First-principles data

1. polar Pca2₁ orthorhombic HfO$_{2}$, coherently strained (001) film, -3% biaxial, single ferroelectric domain, 1-axis long, 3-axis parallel to the fluorite-referenced polarization: r²SCAN+rVV10 (remark: not checked against measurements) stiffness tensor element c$_{11}$ 515 GPa, stiffness tensor element c$_{22}$ 429 GPa, stiffness tensor element c$_{33}$ 457 GPa, stiffness tensor element c$_{23}$ 170 GPa, stiffness tensor element c$_{13}$ 160 GPa, stiffness tensor element c$_{12}$ 234 GPa
2. wurtzite-type AlN with magnesium substituted on 8.33% and germanium on 8.33% of the cation sites, zero stress, one Al$_{40}$Mg$_{4}$Ge$_{4}$N$_{48}$ special quasirandom structure (SQS), single-domain: DFT-PBEsol (remark: not checked against measurements) stiffness tensor element c$_{11}$ 355 GPa, stiffness tensor element c$_{12}$ 130 GPa, stiffness tensor element c$_{13}$ 102 GPa, stiffness tensor element c$_{33}$ 331 GPa, stiffness tensor element c$_{44}$ 104 GPa
3. lanthanum-doped wurtzite Al$_{0.83}$Sc$_{0.17}$N (12.5% of cation sites), zero stress, one Al$_{34}$Sc$_{8}$La$_{6}$N$_{48}$ special quasirandom structure (SQS), single-domain: DFT (LDA) (remark: not checked against measurements) stiffness tensor element c$_{11}$ 247 GPa, stiffness tensor element c$_{12}$ 140 GPa, stiffness tensor element c$_{13}$ 120 GPa, stiffness tensor element c$_{33}$ 224 GPa, stiffness tensor element c$_{44}$ 74 GPa
4. wurtzite-type AlN with Y substituting 25% of the cations in c-axis-oriented columns, Al$_{36}$Y$_{12}$N$_{48}$ supercell, zero stress, monodomain: DFT-PBEsol (remark: not checked against measurements) stiffness tensor element c$_{11}$ 263 GPa, stiffness tensor element c$_{12}$ 134 GPa, stiffness tensor element c$_{13}$ 106 GPa, stiffness tensor element c$_{33}$ 259 GPa, stiffness tensor element c$_{44}$ 83 GPa
5. polar Pca2₁ orthorhombic ZrO$_{2}$, coherently strained (101) film, -3% biaxial, single ferroelectric domain, 1-axis long, 3-axis parallel to the fluorite-referenced polarization: DFT-PBEsol (remark: not checked against measurements) stiffness tensor element c$_{11}$ 418 GPa, stiffness tensor element c$_{22}$ 351 GPa, stiffness tensor element c$_{33}$ 359 GPa, stiffness tensor element c$_{23}$ 128 GPa, stiffness tensor element c$_{13}$ 135 GPa, stiffness tensor element c$_{12}$ 189 GPa
6. wurtzite Al0.75Sc0.25N with Si on 18.8% of the cation sites and compensating vacancies on 6.25% of the cation sites, stress-free, one quasi-random Al24Sc12Si9N48 cell, single domain: DFT-HSE06 (remark: not checked against measurements) stiffness tensor element c$_{11}$ 314 GPa, stiffness tensor element c$_{12}$ 144 GPa, stiffness tensor element c$_{13}$ 113 GPa, stiffness tensor element c$_{33}$ 203 GPa, stiffness tensor element c$_{44}$ 107 GPa
7. wurtzite Al0.75Sc0.25N with Zn on 4.17% of the cation sites and Hf on 4.17% of the cation sites, stress-free, one quasi-random Al32Sc12Hf2Zn2N48 cell, single domain: r²SCAN+rVV10 (remark: not checked against measurements) stiffness tensor element c$_{11}$ 315 GPa, stiffness tensor element c$_{12}$ 148 GPa, stiffness tensor element c$_{13}$ 132 GPa, stiffness tensor element c$_{33}$ 232 GPa, stiffness tensor element c$_{44}$ 99 GPa
8. wurtzite AlN with Be on 8.33% of the cation sites and Zr on 8.33% of the cation sites, stress-free, one quasi-random Al40Be4Zr4N48 cell, single domain: DFT-r2SCAN (remark: not checked against measurements) stiffness tensor element c$_{11}$ 363 GPa, stiffness tensor element c$_{12}$ 138 GPa, stiffness tensor element c$_{13}$ 117 GPa, stiffness tensor element c$_{33}$ 310 GPa, stiffness tensor element c$_{44}$ 110 GPa
9. wurtzite-type AlN with zinc substituted on 8.33% and titanium on 8.33% of the cation sites, (0001) film, +3% epitaxial strain, one Al$_{40}$Zn$_{4}$Ti$_{4}$N$_{48}$ SQS supercell, single-domain state: DFT (LDA) (remark: not checked against measurements) stiffness tensor element c$_{11}$ 322 GPa, stiffness tensor element c$_{12}$ 114 GPa, stiffness tensor element c$_{13}$ 119 GPa, stiffness tensor element c$_{33}$ 223 GPa, stiffness tensor element c$_{44}$ 116 GPa
10. polar orthorhombic (Pca21) Hf$_{0.5}$Zr$_{0.5}$O$_{2}$ with La on 6.25% of the cation sites and compensating vacancies on 1.56% of the O sites, film orientation (111), biaxial strain -2%, alloy model: one Hf$_{15}$Zr$_{15}$La$_{2}$O$_{63}$ SQS, domain state: single, tensor axes: 1 = long axis, 3 = P direction from the fluorite reference: r²SCAN+rVV10 (remark: not checked against measurements) stiffness tensor element c$_{11}$ 395 GPa, stiffness tensor element c$_{22}$ 338 GPa, stiffness tensor element c$_{33}$ 354 GPa, stiffness tensor element c$_{23}$ 105 GPa, stiffness tensor element c$_{13}$ 128 GPa, stiffness tensor element c$_{12}$ 156 GPa
11. polar orthorhombic (Pca21) HfO$_{2}$ with Er on 18.8% of the cation sites and compensating vacancies on 4.69% of the O sites, at zero stress, single quasirandom Hf$_{26}$Er$_{6}$O$_{61}$ supercell without domain walls, tensor axes: 1 long axis, 3 along P (P = 0 in fluorite): DFT-HSE06 (remark: not checked against measurements; the polar phase is strongly distorted) stiffness tensor element c$_{11}$ 337 GPa, stiffness tensor element c$_{22}$ 404 GPa, stiffness tensor element c$_{33}$ 404 GPa, stiffness tensor element c$_{23}$ 129 GPa, stiffness tensor element c$_{13}$ 105 GPa, stiffness tensor element c$_{12}$ 117 GPa
12. polar orthorhombic (Pca21) ZrO$_{2}$ with La on 6.25% of the cation sites and F on 3.12% of the anion sites, at zero stress, single quasirandom Zr$_{30}$La$_{2}$O$_{62}$F$_{2}$ supercell without domain walls, tensor axes: 1 long axis, 3 along P (P = 0 in fluorite): DFT-r2SCAN (remark: not checked against measurements) stiffness tensor element c$_{11}$ 310 GPa, stiffness tensor element c$_{22}$ 366 GPa, stiffness tensor element c$_{33}$ 363 GPa, stiffness tensor element c$_{23}$ 128 GPa, stiffness tensor element c$_{13}$ 97 GPa, stiffness tensor element c$_{12}$ 125 GPa
13. wurtzite-type AlN with strontium substituted on 4.17% and tin on 4.17% of the cation sites, zero stress, one Al$_{44}$Sr$_{2}$Sn$_{2}$N$_{48}$ special quasirandom structure (SQS), single-domain: DFT-r2SCAN (remark: not checked against measurements) stiffness tensor element c$_{11}$ 361 GPa, stiffness tensor element c$_{12}$ 132 GPa, stiffness tensor element c$_{13}$ 106 GPa, stiffness tensor element c$_{33}$ 344 GPa, stiffness tensor element c$_{44}$ 108 GPa
14. polar orthorhombic (Pca21) Hf0.5Zr0.5O2 with uncompensated vacancies on 1.56% of the O sites, stress-free, one quasi-random Hf16Zr16O63 cell, single domain, axis 1 the long one and 3 along the polarization as counted from fluorite: DFT-HSE06 (remark: not checked against measurements) stiffness tensor element c$_{11}$ 368 GPa, stiffness tensor element c$_{22}$ 406 GPa, stiffness tensor element c$_{33}$ 391 GPa, stiffness tensor element c$_{23}$ 129 GPa, stiffness tensor element c$_{13}$ 105 GPa, stiffness tensor element c$_{12}$ 142 GPa
15. wurtzite-type AlN with B substituting 16.7% of the cations in c-axis-oriented columns, Al$_{40}$B$_{8}$N$_{48}$ supercell, zero stress, monodomain: DFT-PBEsol (remark: not checked against measurements) stiffness tensor element c$_{11}$ 415 GPa, stiffness tensor element c$_{12}$ 148 GPa, stiffness tensor element c$_{13}$ 121 GPa, stiffness tensor element c$_{33}$ 363 GPa, stiffness tensor element c$_{44}$ 128 GPa
16. Pca2₁ Hf$_{0.5}$Zr$_{0.5}$O$_{2}$ with Mg on 3.12% and W on 3.12% of the cation sites, at zero stress, single quasirandom Hf$_{15}$Zr$_{15}$MgWO$_{64}$ supercell without domain walls, tensor axes: 1 long axis, 3 along P (P = 0 in fluorite): DFT-PBEsol (remark: not checked against measurements) stiffness tensor element c$_{11}$ 351 GPa, stiffness tensor element c$_{22}$ 375 GPa, stiffness tensor element c$_{33}$ 365 GPa, stiffness tensor element c$_{23}$ 123 GPa, stiffness tensor element c$_{13}$ 104 GPa, stiffness tensor element c$_{12}$ 137 GPa
17. polar orthorhombic (Pca21) HfO$_{2}$ with Sr on 6.25% of the cation sites and compensating vacancies on 3.12% of the O sites, at zero stress, single quasirandom Hf$_{30}$Sr$_{2}$O$_{62}$ supercell without domain walls, tensor axes: 1 long axis, 3 along P (P = 0 in fluorite): DFT-HSE06 (remark: not checked against measurements) stiffness tensor element c$_{11}$ 338 GPa, stiffness tensor element c$_{22}$ 365 GPa, stiffness tensor element c$_{33}$ 373 GPa, stiffness tensor element c$_{23}$ 118 GPa, stiffness tensor element c$_{13}$ 101 GPa, stiffness tensor element c$_{12}$ 128 GPa
18. Ge-doped wurtzite GaN with Ge on 12.5% of cation sites and charge-compensating vacancies on 4.17% of cation sites, zero stress, one Ga$_{40}$Ge$_{6}$N$_{48}$ special quasirandom structure (SQS), single-domain: DFT-r2SCAN (remark: not checked against measurements) stiffness tensor element c$_{11}$ 335 GPa, stiffness tensor element c$_{12}$ 120 GPa, stiffness tensor element c$_{13}$ 86 GPa, stiffness tensor element c$_{33}$ 367 GPa, stiffness tensor element c$_{44}$ 92 GPa
19. polar orthorhombic (Pca21) HfO$_{2}$ with La on 12.5% of the cation sites and compensating vacancies on 3.12% of the O sites, film orientation (111), biaxial strain 0%, alloy model: one Hf$_{28}$La$_{4}$O$_{62}$ SQS, domain state: single, tensor axes: 1 = long axis, 3 = P direction from the fluorite reference: DFT (LDA) (remark: not checked against measurements; the polar phase is strongly distorted) stiffness tensor element c$_{11}$ 344 GPa, stiffness tensor element c$_{22}$ 375 GPa, stiffness tensor element c$_{33}$ 381 GPa, stiffness tensor element c$_{23}$ 144 GPa, stiffness tensor element c$_{13}$ 141 GPa, stiffness tensor element c$_{12}$ 140 GPa
20. polar orthorhombic (Pca21) ZrO2 with Fe on 12.5% of the cation sites and compensating vacancies on 3.12% of the O sites, stress-free, one quasi-random Zr28Fe4O62 cell, single domain, axis 1 the long one and 3 along the polarization as counted from fluorite: DFT-r2SCAN (remark: not checked against measurements; the polar phase is strongly distorted) stiffness tensor element c$_{11}$ 287 GPa, stiffness tensor element c$_{22}$ 345 GPa, stiffness tensor element c$_{33}$ 350 GPa, stiffness tensor element c$_{23}$ 119 GPa, stiffness tensor element c$_{13}$ 83 GPa, stiffness tensor element c$_{12}$ 112 GPa
21. polar orthorhombic (Pca21) ZrO2 with Ce on 12.5% of the cation sites, with the dopants clustered on neighbouring sites, stress-free, Zr28Ce4O64 cell, single domain, axis 1 the long one and 3 along the polarization as counted from fluorite: r²SCAN+rVV10 (remark: not checked against measurements) stiffness tensor element c$_{11}$ 346 GPa, stiffness tensor element c$_{22}$ 378 GPa, stiffness tensor element c$_{33}$ 369 GPa, stiffness tensor element c$_{23}$ 131 GPa, stiffness tensor element c$_{13}$ 115 GPa, stiffness tensor element c$_{12}$ 142 GPa
22. wurtzite ZnO with Se on 2.08% of the anion sites, stress-free, Zn48O47Se cell, single domain: DFT-PBEsol (remark: not checked against measurements; the gap is narrow, which makes responses unsure) stiffness tensor element c$_{11}$ 198 GPa, stiffness tensor element c$_{12}$ 121 GPa, stiffness tensor element c$_{13}$ 107 GPa, stiffness tensor element c$_{33}$ 213 GPa, stiffness tensor element c$_{44}$ 36 GPa
23. Pca2₁ ZrO$_{2}$ with Lu on 3.12% and Nb on 3.12% of the cation sites, at zero stress, single quasirandom Zr$_{30}$LuNbO$_{64}$ supercell without domain walls, tensor axes: 1 long axis, 3 along P (P = 0 in fluorite): DFT-PBEsol (remark: not checked against measurements) stiffness tensor element c$_{11}$ 358 GPa, stiffness tensor element c$_{22}$ 371 GPa, stiffness tensor element c$_{33}$ 359 GPa, stiffness tensor element c$_{23}$ 124 GPa, stiffness tensor element c$_{13}$ 109 GPa, stiffness tensor element c$_{12}$ 142 GPa
24. Pca2₁ ZrO$_{2}$ with Sr on 3.12% and Ta on 6.25% of the cation sites, at zero stress, single quasirandom Zr$_{29}$Ta$_{2}$SrO$_{64}$ supercell without domain walls, tensor axes: 1 long axis, 3 along P (P = 0 in fluorite): DFT-HSE06 (remark: not checked against measurements) stiffness tensor element c$_{11}$ 327 GPa, stiffness tensor element c$_{22}$ 388 GPa, stiffness tensor element c$_{33}$ 379 GPa, stiffness tensor element c$_{23}$ 127 GPa, stiffness tensor element c$_{13}$ 94 GPa, stiffness tensor element c$_{12}$ 127 GPa